Calculated properties

According to r2SCAN, tetragonal Fe₄Zn₅ [I4/mmm, tetragonal] has an interband contribution to ε2 at 3 eV of 12 and an interband contribution to ε2 at 5 eV of 9.6.